First-principles data

transition-state theory on r2SCAN+rVV10 (no better than guessing on published processes) gives the initial uptake of bis(ethylcyclopentadienyl)ruthenium after the inhibitor bis(dimethylamino)dimethylsilane (100 Pa; a full layer wherever it stays) on clean TiN(100) vs. amorphous Si3N4 (4.3 NH2/nm², 4.3 NH/nm²) (precursor at 10 Pa) (remark: this method missed its lab check on sticking probabilities; first steps on ideal surfaces, not a film's selectivity; one patch of a glass that a learned potential made; the slab has a lower form; this approach missed its lab check on selectivity; uptake on Si3N4 is rough; uptake on TiN(100) is rough) a log10 of the uptake rate on TiN(100) over that on Si3N4 at 150 °C of 9.7 and a log10 of the uptake rate on TiN(100) over that on Si3N4 at 250 °C of 8.0.